{"compound": "rhombohedral CsBiSSe", "space_group": "R3m, No. 160", "system": "(0001)-plane biaxial strain: -0.8%", "method": "PET-OMat-S (machine-learned potential)", "energy relative to the unstrained cell [meV/atom]": 0.745, "mean in-plane stress, positive in tension [GPa]": -0.463}